Simulation summary

Q: What does r2SCAN meta-GGA give for an O atom (bonded to 3 In; 3.06 Å from the defect) at an O vacancy holding one H (charge +1; as H on metal; the missing O was bonded to 2 In and 1 Zn; nearest metals In at 1.9 Å, In at 2.0 Å, In at 3.2 Å, Zn at 3.4 Å and In at 3.4 Å) in low-density a-InGaZnO<sub>4</sub> (ρ = 5.53 g/cm³) (remark: such values missed their lab check; a learned potential made the glass; includes a lasting rearrangement of the glass)?
A: The ¹⁷O quadrupole coupling constant (C_Q) is 4.46 MHz and the electric field gradient asymmetry parameter is 0.49.